Computed values

MACE-MPA-0 (machine-learned potential) run on MgMo4AlC2 [P-6m2] finished: bulk modulus = 148 GPa